Computed values

Formula, Case, Method, Remark, Result
amorphous In-Ga oxide (In:Ga = 1:1), "O atom (bonded to 1 In and 2 Ga at 1.82 to 2.18 Å), defect-free, quenched sample 3", r2SCAN, such values missed their lab check; a learned potential made the glass, quadrupole coupling C_Q of ¹⁷O 4.61 MHz; field-gradient asymmetry η 0.51
gas-phase reaction SnCl4(NHMe2) → SnCl4 + HNMe2, -, a collision-limit estimate on r²SCAN-D4//PBE0-D3(BJ), not checked against measurements, log10 of an upper bound on the high-pressure rate constant in s⁻¹ (200 °C) 9.2; log10 of an upper bound on the high-pressure rate constant in s⁻¹ (300 °C) 10.7; log10 of an upper bound on the high-pressure rate constant in s⁻¹ (400 °C) 11.8